r2SCAN+rVV10 predicts that CsHTe (#38) has a ΔE_hull of 12 meV atom⁻¹, a cohesive energy (E_coh) of 2.60 eV atom⁻¹, a crystal density of 4.16 g/cm3 and a formation enthalpy with spin-orbit coupling of -0.722 eV atom⁻¹.
r2SCAN+U predicts that MnNa₆O₄ (#186) has a ΔE_hull of 14 meV atom⁻¹ and a crystal density of 2.88 g/cm3.